With BEEF-vdW, we obtain for CuGeSb (P213) (remark: doubtful) a density of states within about 0.4 eV of the Fermi level of 0.491 states/eV per atom.